Computed values

Compound; Symmetry; Case; Functional; Remark; Result; expt.
KRb3Te4; Pbam; -; r2SCAN+rVV10; -; "shear elastic modulus 11 GPa; Young's modulus (Y) 26 GPa"; -
GaAuZn2Te4(102) surface; I-42m; -; r2SCAN+rVV10; -; IP 5.2 eV; -
BaK2Te; I4/mmm; -; r2SCAN+rVV10; -; cell volume per atom 59 A^3/atom; -
Li2ScZrSb8O15N; C2; gap: HSE06, wavelength: 589, thickness: 500; r2SCAN+rVV10 with independent particles and HSE06's gap; -; "spread in the absorption edge across light polarizations 0.40 eV; linear absorption coefficient at a wavelength of 589 nm 0.00 per μm; photovoltaic efficiency limit for an absorber thickness of 500 nm 2.1 %; ion-clamped dielectric constant within the independent-particle approximation (IPA) 4.55; Abbe no. 17.4"; -
Co4W2Ti2CaNaGeAs5; Pm; -; r2SCAN; the magnetic order is undecided; "maximum on-site magnetic moment 0.41 Bohr magnetons; net magnetization 0.00 T; magnitude of the spin polarisation P at the Fermi energy 0.00 %; lowest energy among non-FM spin configurations, referenced to FM -1 meV per magnetic atom"; -
Ba3Si6O7C2N8; P1; -; PBE0; -; cell volume per atom 15 A^3/atom; -
VMg4O5; P-3m1; temperature: 300; Boltzmann equation in r2SCAN+U; without scattering by spins; average κ_lat (r2SCAN+U, 300 K) 24.8 W/mK; -
GeSi2As; P-3m1; temperature: 300; r2SCAN+D4; -; r2SCAN BTE lattice thermal conductivity along c at 300 K 3.12 W/mK; -
BiSn5Rh6(0001) surface; P-6; -; r2SCAN; -; surface formation energy 1.0 J/m2; -
LiBe2AlSe4; I-4; -; r2SCAN; -; K0 62 GPa; -
Y2SbTe4; Cmcm; -; r2SCAN, from the Fermi surface; -; mean plasma energy ħω_p 4.93 eV; -
Ru2Si; Pnma; -; r2SCAN; -; cell volume per atom 13 A^3/atom; -
beta-gallium oxide; C2/m; -; HSE06+D3; -; "calculated min. direct gap 4.36 eV; density ρ 6.03 g cm⁻³; energy relative to the most stable decomposition products -373 meV atom⁻¹"; smallest direct gap = 4.76 eV (β, monoclinic), density = 5.88 g/cm³ (β, X-ray density)
AcAs; Fm-3m; temperature: 300; r2SCAN+rVV10; -; "r2SCAN-BTE phonon thermal conductivity at 300 K, maximised over all directions 11.44 W/mK; directionally averaged lattice thermal conductivity κl at 300 K for a monoisotopic composition (Peierls–Boltzmann equation, r2SCAN) 11.44 W/mK; relative weight of four-phonon processes in the scattering of heat-conducting phonons at 300 K (r2SCAN Boltzmann transport) 12.0 %; thermal-conductivity-weighted median phonon mean free path at 300 K from r2SCAN BTE calculations 47.9 nm; lattice thermal conductivity along the a axis at 300 K from the Boltzmann transport equation with r2SCAN 11.44 W/mK; b-axis κl at T = 300 K obtained by solving the BTE with the r²SCAN functional 11.44 W/mK"; -
double perovskite ScSr2SbO6; P21/c; -; r2SCAN, averaged at 300 K, over all directions; -; ⟨mh*⟩ 2.51 m_e; -
BiIn7Sb2Te6; C2; -; r2SCAN; -; "shear elastic modulus 15 GPa; Young's modulus (Y) 37 GPa"; -